AlGaN2(000-1) contacted by PdGa5 was studied in r2SCAN with HSE06 band edges (remark: this method failed its lab check), where its electron barrier equals 2.02 eV and its hole barrier equals 2.17 eV. Within r2SCAN with HSE06 band edges, BAs(001) contacted by Os (remark: this method failed a lab check: a barrier's change between two contacts on one III–V crystal; this method failed a lab check: a barrier's change between two nitrides or other such compounds on Si or Ge) is found to have an electron barrier of 1.18 eV and a hole barrier of 0.58 eV. Gd on CdZnTe2(001) was studied in r2SCAN with HSE06 band edges (remark: this method failed a lab check: a barrier's change between two contacts on one III–V crystal; this method failed a lab check: a barrier's change between two nitrides or other such compounds on Si or Ge; 4f levels left out), where its electron barrier equals 0.38 eV and its hole barrier equals 1.10 eV. Within r2SCAN with hybrid band edges, the a-Si0.7P0.3O2.15/GaN insulator-semiconductor interface (remark: a learned potential made the glass; this method failed a lab check: barrier for electrons) is found to have an electron barrier of 4.385 eV. BeTe(001) contacted by Hf2Ga3 was studied in r2SCAN with HSE06 band edges (remark: this method failed its lab check), where its electron barrier equals 1.71 eV and its hole barrier equals 0.70 eV. Rh2Sn on H-terminated diamond(001) was studied in r2SCAN with HSE06 band edges (remark: this method failed its lab check), where its electron barrier equals 4.92 eV and its hole barrier equals 0.37 eV. Within r2SCAN with HSE06 band edges, MoIr3 on AlGaN2(000-1) (remark: this method failed its lab check) is found to have an electron barrier of 1.78 eV and a hole barrier of 2.40 eV. Ga2AsP(001) contacted by PdTe2 was studied in r2SCAN with HSE06 band edges (remark: this method failed its lab check), where its electron barrier equals 1.10 eV and its hole barrier equals 0.71 eV. Within r2SCAN+rVV10 with HSE06 band edges, Cd(0001) deposited on diamond-type C(110) is found to have an electron barrier of 4.01 eV. Within r2SCAN+rVV10 with HSE06 band edges, monolayer PdSe2 on VSe2 (remark: this method failed a lab check: a barrier's change between two contacts, against spectra) is found to have an electron barrier of 1.454 eV and a hole barrier of 0.791 eV. monolayer α-In2Se3 (octahedral In down) on a WSi2(110) electrode was studied in r2SCAN+rVV10 with HSE06 band edges (remark: the sheet didn't stay whole; this method failed a lab check: a barrier's change between two contacts, against spectra), where its electron barrier equals -0.558 eV and its hole barrier equals 2.096 eV. Within r2SCAN with HSE06 band edges, CdSe(10-10) contacted by Ca3Au (remark: this method failed its lab check) is found to have an electron barrier of -0.86 eV and a hole barrier of 2.28 eV. Li3PO4(100) with an In(110) overlayer was studied in r2SCAN+rVV10 with HSE06 band edges (remark: this method failed a lab check: a barrier's change between two metals on one substrate), where its electron barrier equals 3.92 eV and its hole barrier equals 4.04 eV. AgScO2(01-12) with a MoSi2(001) overlayer was studied in r2SCAN+rVV10 with HSE06 band edges (remark: this method failed a lab check: a barrier's change between two metals on one substrate), where its electron barrier equals 0.74 eV and its hole barrier equals 2.78 eV. Within r2SCAN with HSE06 band edges, ScPd2Ga on Ge(110) (remark: this method failed its lab check) is found to have an electron barrier of 0.45 eV and a hole barrier of 0.20 eV. Si2N2O(010) with a MgAu(110) overlayer was studied in r2SCAN+rVV10 with HSE06 band edges (remark: this method failed a lab check: a barrier's change between two metals on one substrate), where its electron barrier equals 3.42 eV and its hole barrier equals 3.23 eV. hexagonal CdSe(10-10) with a Nb3Si2(100) overlayer was studied in r2SCAN+rVV10 with HSE06 band edges (remark: this method failed a lab check: a barrier's change between two metals on one substrate), where its electron barrier equals -0.21 eV and its hole barrier equals 1.67 eV. I4/mmm ZrH2(101) on I4/mmm Nd2O2Te(101) was studied in r2SCAN+rVV10 with HSE06 band edges (remark: this method failed a lab check: a barrier's change between two metals on one substrate; 4f levels left out), where its electron barrier equals 0.66 eV and its hole barrier equals 1.51 eV. Within r2SCAN+rVV10 with HSE06 band edges, cubic GeTe(100) with an AuSn4(010) overlayer (remark: this method failed a lab check: a barrier's change between two metals on one substrate) is found to have an electron barrier of 0.43 eV and a hole barrier of -0.15 eV. amorphous Hf0.6La0.4O1.8 on Ge was studied in r2SCAN with hybrid band edges (remark: a learned potential made the glass; this method failed its lab check), where its electron barrier equals 2.794 eV and its hole barrier equals 2.423 eV. Within r2SCAN+rVV10 with HSE06 band edges, MgB7(010) with a Ti3AlC(110) overlayer (remark: this method failed a lab check: a barrier's change between two metals on one substrate) is found to have an electron barrier of 0.78 eV and a hole barrier of 1.37 eV. scandium substitution for nickel at the NiSi(010)/Si(001) interface (1.69 x 10^14 cm^-2) was studied in DFT-HSE06 (remark: another sort of site lies lower; a lone dopant may differ; an idealized interface; the same calculation in r2SCAN failed its lab check), where its electron barrier equals 0.50 eV and its hole barrier equals 0.65 eV. Within r2SCAN with hybrid band edges, the a-Sc0.9B0.1O1.5/4H-SiC insulator-semiconductor interface (remark: a learned potential made the glass; this method failed a lab check: barrier for electrons) is found to have an electron barrier of 0.613 eV. In2AsP(001) contacted by NiSi was studied in r2SCAN with HSE06 band edges (remark: this method failed a lab check: a barrier's change between two contacts on one III–V crystal; this method failed a lab check: a barrier's change between two nitrides or other such compounds on Si or Ge), where its electron barrier equals 0.11 eV and its hole barrier equals 0.64 eV. Within r2SCAN with HSE06 band edges, GaN(0001) contacted by CuAl2 (remark: this method failed its lab check) is found to have an electron barrier of 0.66 eV and a hole barrier of 2.50 eV. Within r2SCAN+rVV10 with HSE06 band edges, monolayer ZrSe2 on W(100) (remark: this method failed a lab check: a barrier's change between two contacts, against spectra) is found to have an electron barrier of 0.356 eV and a hole barrier of 0.687 eV. Within r2SCAN+rVV10 with HSE06 band edges, TiN(001) deposited on SrF2(111) is found to have an electron barrier of 1.85 eV. C2/c Cu6Sn5(100) on Pnma Ca2Si(001) was studied in r2SCAN+rVV10 with HSE06 band edges (remark: this method failed a lab check: a barrier's change between two metals on one substrate), where its electron barrier equals 0.64 eV and its hole barrier equals 0.04 eV. Within r2SCAN+rVV10 with HSE06 band edges, Ta2O5(100) with a hexagonal C(0001) overlayer (remark: this method failed a lab check: a barrier's change between two metals on one substrate) is found to have an electron barrier of 0.39 eV and a hole barrier of 4.30 eV. 6H-SiC(000-1) contacted by Sc5Si3 was studied in r2SCAN with HSE06 band edges (remark: this method failed its lab check), where its electron barrier equals 0.94 eV and its hole barrier equals 1.96 eV. Within r2SCAN with hybrid band edges, the a-Be0.9Mg0.1O/GaN insulator-semiconductor interface (remark: a learned potential made the glass; this method failed a lab check: barrier for electrons) is found to have an electron barrier of 3.015 eV. ZnTe(110) contacted by NbSi2 was studied in r2SCAN with HSE06 band edges (remark: this method failed a lab check: a barrier's change between two contacts on one III–V crystal; this method failed a lab check: a barrier's change between two nitrides or other such compounds on Si or Ge), where its electron barrier equals 1.06 eV and its hole barrier equals 0.90 eV.